## AsCa2MgP(010) surface [Cmc21, no. 36], 7.9 Å thick film
PBEsol results
surface energy per unit area: 0.92 J/m^2

## Ni3Pt(11-20) surface [R-3m, no. 166], 3.9 Å thick film
r2SCAN results
work function: 4.51 eV

## Sc2V2O7 [C2/m], (010) surface, 13.3 Å film
HISS results
remark: doubtful: the cells may differ in a second way, such as a distortion that only some of them made, so their differences needn't come from the stated change
calculated bandgap: 3.27 eV

## TaMo3S4Se4 [Pm], sheet, 1 layer
r2SCAN+D3(BJ) results
nearest-neighbor distance averaged over all atoms: 2.447 Å
vertical distance between the top and bottom atoms: 3.491 Å
unit-cell parameter a: 3.290 Å
b-axis lattice constant: 11.37 Å